1. V_O + 2 F near the a-HfO2/a-In2O3 interface, 2.0 Å into the a-HfO2 from interface 1: r2SCAN (remark: one site in one model; shallow levels aren't counted) stable charge state at the a-In2O3 VBM 1 e, charge state of lowest formation energy at the conduction band minimum of amorphous In2O3 0.00 e